1. Ba4ZnAg2Al in C2, #5: optPBE-vdW density of states within about 0.4 eV of the Fermi level 0.885 states/eV per atom
2. NbW2MoS8 in P3m1, #156: rVV10 density of states within about 0.4 eV of the Fermi level 0.209 states/eV per atom, shear modulus (Hill average) 33.65 GPa, Young's modulus (Hill average) 84.60 GPa, elastic constant C11 204.2 GPa, elastic constant C12 56.98 GPa, elastic constant C13 12.37 GPa
3. SrIrRhO6 in P-31m, #162: SOGGA density of states within about 0.4 eV of the Fermi level 0.731 states/eV per atom, spin polarisation near the Fermi level 2.83 %, largest spin moment on one atom 0.376 μB
4. YPd2Bi in P4/mmm, #123, ordered P4/mmm structure with 33% unlike-atom pairs: DFT (PBEsol) (remark: doubtful) density of states within about 0.4 eV of the Fermi level 0.517 states/eV per atom
5. Pd9AuSn2 in P-3m1, #164: HSE12s density of states within about 0.4 eV of the Fermi level 0.315 states/eV per atom
6. SrCaPdNiAs4 in P1, #1, uniaxial strain ε = -0.5% along [100]: DFT (PBEsol) density of states within about 0.4 eV of the Fermi level 0.372 states/eV per atom, energy relative to the unstrained cell 0.131 meV/atom, uniaxial stress, positive in tension -0.309 GPa
7. Sn in Cmcm, #63: DFT (r2SCAN) (remark: doubtful: it relaxed to a cell whose proportions differ from the given one's by over 8%) density of states within about 0.4 eV of the Fermi level 0.521 states/eV per atom
8. TaCu3 in Pmmn: DFT (PBEsol) density of states within about 0.4 eV of the Fermi level 0.348 states/eV per atom, shear modulus (Hill average) 67.05 GPa, Young's modulus (Hill average) 180.3 GPa, highest zone-centre vibration of the computed cell 246.9 cm⁻¹, Poisson's ratio (Hill average) 0.344, longitudinal speed of sound in a polycrystal 4.857 km/s
9. ordered WFe3Si0.5Ge1.5 in I4mm, #107, +2.4% biaxial strain parallel to (001), zero out-of-plane strain: DFT (PBEsol) density of states within about 0.4 eV of the Fermi level 0.725 states/eV per atom, energy relative to the unstrained cell 23.20 meV/atom, mean in-plane stress, positive in tension 12.58 GPa
10. Ta2NiSi3 in Fmmm, #69, fixed Zr2NiSi3 cell: vdW-DF2 density of states within about 0.4 eV of the Fermi level 0.627 states/eV per atom
11. NbBi6O12 in R-3: hybrid DFT (HSE06) density of states within about 0.4 eV of the Fermi level 0.330 states/eV per atom
12. TaTi3Se6Te2 in P-6m2, #187: HSE06+D3(BJ) density of states within about 0.4 eV of the Fermi level 0.417 states/eV per atom